Computed values

TASK gives V_Si near the nitrided SiO₂/4H-SiC interface on the polar faces (3.2 Å into the 4H-SiC from interface 1, the Si face, (0001), of 4H-SiC against nitrided SiO2) (remark: one site in one model; shallow levels aren't counted; the defect moves or rebonds away from this site; its rebonding leaves an atom further out short of a bond) a stable charge state at the VBM of 4H-SiC of 2 e and a q at EF = E_CBM (4H-SiC) of -4 e.